Calculated properties

Calculations on the (Be_Ga–Mn_Ga) defect complex in wurtzite GaN [P6_3mc] (ground-state structure at each charge state q) with HSE06 (remark: it may have changed its form; not checked against measurements) yield a change in defect formation energy at -2% biaxial strain in the (001) plane for charge state 0 of -426 meV. Calculations on the (Nb_Zr–Sr_Zr) defect complex in monoclinic ZrO2 (ground-state structure at each charge state q) with HSE06 (remark: the supercell may bias an open shell's anisotropy; it may have changed its form; not checked against measurements) yield a strain-induced shift in formation energy under -2% in-plane biaxial strain on (001), q = -2, EF = E_VBM of 582 meV.